## tetragonal Ta₂WRu (P4/mmm), (110) facet, 6.7 Å slab
WC results
vacuum work function: 4.46 eV

## Si5CGe4 (Imm2), (100) surface, 5.6 Å film
DFT (PBEsol) results
vacuum work function: 4.69 eV

## WP (P-6m2), (11-20) surface, 6.4 Å film
DFT (PBEsol) results
vacuum work function: 4.67 eV

## tetragonal ZrNi₄As₂ (P4₂/mnm), (001) facet, 9.3 Å slab
r2SCAN meta-GGA results
vacuum work function: 4.50 eV